compound & space group & case & functional & computed largest energy gap near the Fermi level [eV] & computed gap between the highest occupied and lowest unoccupied levels [eV] \\
\hline
trigonal Mg₂HgZn₃Te₆ & P3m1 & neutral Zn antisite on the Mg site (Zn_Mg) (site 2 of 2), 36-atom supercell & HISS & 1.649 & 1.649 \\